DFT results

TaVPt6 in Cmmm, +0.8% biaxial strain in the (001) plane by PET-OMat-S (machine-learned potential) (remark: without LO-TO splitting) -> ω<sub>max</sub>(Γ) 177 cm^-1
CdMg<sub>6</sub>S<sub>7</sub> in R3m by PET-MAD-S 1.6+D3(BJ) (machine-learned potential) -> elastic constant C<sub>44</sub> 17.23 GPa, isotropic Poisson ratio (VRH) 0.353, speed of sound (longitudinal, polycrystalline) 5.843 km s⁻¹, v<sub>t</sub> (polycrystal) 2.785 km s⁻¹, elastic Debye temperature θ<sub>D</sub> 329.3 K
HfGe<sub>3</sub>Si<sub>2</sub>N<sub>8</sub> in R3m by PBEsol (remark: without LO-TO splitting) -> ω<sub>max</sub>(Γ) 974 cm^-1
Ca<sub>2</sub>ZrO<sub>4</sub> in Pbam by SevenNet-l3i5 (machine-learned potential) -> formation energy per atom -3.17 eV atom⁻¹